Computed values

With DFT-PBE, we obtain for tetragonal In2Pt8Te [P4/mmm] a density of states N(E) averaged over approximately E_F ± 0.4 eV of 0.378 states/eV per atom.
Calculations on niobium iron antimonide half-Heusler with DFT-r2SCAN yield a ΔH_f of -0.25 eV/atom.
With DFT-PBE, we obtain for rhombohedral InN4Sc2Y [R3m] a directional harmonic mean hole mass ⟨1/m_h*⟩⁻¹ of 0.420 m₀.
With LAK, we obtain for trigonal GaIn2N2Sb [P3m1] (remark: doubtful: it includes the strain energy of another functional's geometry) a ΔH_f of -0.06 eV/atom.
Calculations on CuInSn2O6 [Pmm2] (-2.4% uniaxial strain along [001]) with DFT-PBEsol yield a density of states N(E) averaged over approximately E_F ± 0.2 eV of 0.236 states/eV per atom, a DOS spin polarization near E_F of -67.06 %, a largest local spin magnetic moment μ_spin of 0.141 μB, a strain energy of 2.262 meV atom⁻¹ and a σ (uniaxial, tension positive) of -2.223 GPa.
Calculations on Ni2PBr [R3m] with DFT-PBE yield a density of states N(E) averaged over approximately E_F ± 0.2 eV of 1.061 states/eV per atom, an average electron speed at the Fermi level of 2.764 10⁵ m/s, a DOS spin polarization near E_F of -33.18 % and a largest local spin magnetic moment μ_spin of 0.403 μB.
With DFT-PBE, we obtain for trigonal GaN2Y [P3m1] a cell volume per atom of 15.1 Å³ per atom.
With DFT-PBE, we obtain for cubic Co3CrGa2V2 [Pn-3m] a cell volume per atom of 12.1 Å³ per atom.
With DFT-PBEsol, we obtain for Ba3Ti2O7 [Fmm2] (+2% biaxial strain in the (001) plane) a m_e* of 1.00 m₀.
Calculations on BiSbTe3 [P2/m] (+3% uniaxial strain along [010]) with HSEsol yield a theoretical E_gap of 0.30 eV.
With TASK, we obtain for trigonal MnOSZn [P3m1] (uniaxial strain ∥ [0001]: -2.25%, transverse dimensions constant) a largest local spin magnetic moment μ_spin of 4.522 μB.
With HSE06@PBE, we obtain for YAlN2 [P3m1] a theoretical E_gap of 2.71 eV.
With DFT-PBE, we obtain for orthorhombic NbO10Ta3 [Amm2] (+1% strain applied along the [100] axis) (remark: doubtful) a directional harmonic mean hole mass ⟨1/m_h*⟩⁻¹ of 7.881 m₀.
With r2SCAN+SOC, we obtain for cubic ZrO2 [Fm-3m] a directional harmonic mean hole mass ⟨1/m_h*⟩⁻¹ of 0.713 m₀.
Calculations on monoclinic Al2InN4Sc [Pm] (with the lattice vectors of InGaAl2N4) with DFT-PBE yield a nearest-neighbor distance averaged over all atoms of 1.923 Å and an average of the 4 shortest interatomic distances from the Sc site of 2.059 Å.
Calculations on MgCdZn2O4 [Cm] with MACE-MPA-0 (machine-learned potential) yield a lowest zone-centre optic mode frequency (negative when imaginary) of 66.11 cm⁻¹.
With DFT-PBEsol, we obtain for rhombohedral CNNb2 [R-3m] a lattice parameter along the a axis of 3.121 Å, a lattice constant c of 61.23 Å, a ρ of 8.175 g/cm³, a nearest-neighbor distance averaged over all atoms of 2.195 Å, a minimum distance from C to its nearest neighbors of 2.191 Å and a maximum first-shell C–neighbour separation r_max of 2.225 Å.
Calculations on a 2D form of S8Sn2TiZr (biaxial strain ε_∥ = +0.75%) with DFT-PBEsol yield a directional harmonic mean hole mass ⟨1/m_h*⟩⁻¹ of 0.642 m₀, a strain energy of 0.725 meV atom⁻¹ and a mean in-plane stress (σ_xx + σ_yy)/2 (negative in compression) of 0.611 N/m.
With DFT-PBE, we obtain for trigonal CNbW [P3m1] a density of states N(E) averaged over approximately E_F ± 0.2 eV of 0.369 states/eV per atom and an average electron speed at the Fermi level of 6.188 10⁵ m/s.
With PBEsol+SOC, we obtain for monoclinic GeNb2Si3Ta2 [Pm] a density of states N(E) averaged over approximately E_F ± 0.2 eV of 0.402 states/eV per atom.
With DFT-PBE, we obtain for hexagonal Fe12P7Zr2 [P-6] a ΔH_f of -0.76 eV/atom.
Calculations on monoclinic B8CrW [C2/m] (ε_biax = +3.6% in the (001) plane, all other strains zero) with DFT-PBE yield a nearest-neighbor distance averaged over all atoms of 1.880 Å, a minimum distance from B to its nearest neighbors of 1.790 Å and a maximum first-shell B–neighbour separation r_max of 2.361 Å.
Calculations on orthorhombic O9Pb3Ti2Zr [Pmm2] (biaxial ε_∥ = -1%, (001) plane) with GLLB-SC (remark: doubtful) yield a m_e* of 1.57 m₀.
With DFT-PBEsol, we obtain for K2SnGeO4 [C2] a total (electronic + ionic) dielectric constant of 13.7.
Calculations on NbCr2Si6 [C222] (-1% biaxial strain in the (001) plane) with TPSS yield a density of states N(E) averaged over approximately E_F ± 0.2 eV of 0.457 states/eV per atom.
With PET-OMat-S (machine-learned potential), we obtain for orthorhombic Co7Ni [Pmm2] (biaxial ε_∥ = -0.75%, (001) plane) a cell volume per atom of 10.7 Å³ per atom.
With PET-MAD-S 1.6+D3(BJ) (machine-learned potential), we obtain for trigonal HfS4Ti [P-3m1] (+2.4% strain applied along the [0001] axis) (remark: without LO-TO splitting) a highest Γ-point phonon frequency of 374 cm⁻¹.
With PET-OMAD-S+D3(BJ) (machine-learned potential), we obtain for trigonal Cu2InO4Sc [P-3m1] (biaxial ε_∥ = -2%, (0001) plane) a strain energy of 6.987 meV atom⁻¹ and an average in-plane stress (σ_xx + σ_yy)/2 (tensile > 0) of -4.469 GPa.
Calculations on tetragonal K3NbO9Ta2 [P4/mmm] with DFT-PBEsol yield a lattice parameter along the a axis of 3.987 Å, a lattice constant c of 11.96 Å, a ρ of 6.253 g/cm³, a nearest-neighbor distance averaged over all atoms of 2.156 Å, a minimum distance from O to its nearest neighbors of 1.987 Å and a maximum first-shell O–neighbour separation r_max of 1.997 Å.
Calculations on 4H-silicon carbide (biaxial ε_∥ = -0.75%, (0001) plane) with HSE06@PBE yield a theoretical minimum vertical band gap of 4.390 eV. As measured, unstrained SiC (cubic, F-43m) has a smallest direct gap of 6.0 eV (300 K).
Calculations on hcp elemental silver [P6_3/mmc] with DFT-PBEsol yield a bulk resistivity × MFP, c direction of 8.721 10⁻¹⁶ Ω m².
With DFT-PBE, we obtain for tetragonal CN2Sr6Te [P4/mmm] (at p = 3 GPa) (remark: doubtful: the gap is so narrow that the bands may be crossed or inverted) a theoretical minimum vertical band gap of 0.119 eV.